Within vdW-DF2, Co substituting for Cr in NbCrN in P4/nmm (1 in 8) is found to have a DOS within ~0.4 eV of EF of 0.513 states/eV per atom, an electron spin polarization in an energy window around EF of 3.33 %, a net magnetic moment of the simulation cell (spin only) of 2.261 Bohr magnetons and a maximum atom-resolved spin moment of 1.325 Bohr magnetons.

Within r²SCAN+rVV10, the point defect Pd(Au) (next to 2 In, 2 Sb and 2 Sn) in Au4InSnSb2 in I4/mmm (site fraction 1/16) (remark: doubtful) is found to have a DOS within ~0.4 eV of EF of 0.454 states/eV per atom.

Within optB88-vdW, the point defect P(C) (site 3 of 7) in Hf2Ta3V2C7 in R3m (doped with 14.3% phosphorus) is found to have a DOS within ~0.4 eV of EF of 0.467 states/eV per atom.

Within AM05, φ-Mn3Al10 is found to have a DOS within ~0.4 eV of EF of 0.565 states/eV per atom, an electron spin polarization in an energy window around EF of 10.18 % and a maximum atom-resolved spin moment of 0.839 Bohr magnetons.

The point defect Fe(Mn) in MoMnInC in P-3m1 (site fraction 1/8) was studied in r2SCAN, where its DOS within ~0.4 eV of EF equals 0.484 states/eV per atom, its electron spin polarization in an energy window around EF equals -17.50 %, its net magnetic moment of the simulation cell (spin only) equals 19.07 Bohr magnetons and its maximum atom-resolved spin moment equals 2.715 Bohr magnetons.

Within PBEsol, the point defect Lu(Sc) in B1 ScN (site fraction 1/16) is found to have a DOS within ~0.4 eV of EF of 0.042 states/eV per atom.

The point defect Ar(i)⁰ in Sr4Pd5Zn3 in P-6m2 (36-atom host supercell) was studied in r²SCAN+SOC, where its DOS within ~0.4 eV of EF equals 0.365 states/eV per atom.

RhAu2Zn5 in Fmmm was studied in r2SCAN, where its DOS within ~0.4 eV of EF equals 0.267 states/eV per atom.